Computed values

tantalum telluride Ta2Te3 in C2/m, monoclinic, (20-1) surface / r2SCAN+rVV10 / work function 4.82 eV
antiperovskite Co3ZnN, (111) surface / r²SCAN / work function 5.24 eV
intermetallic FeCo2 in P4/mmm, tetragonal, (110) surface / r²SCAN / work function 4.87 eV
TiSb2 in I4/mcm, (101) surface / r²SCAN / work function 4.31 eV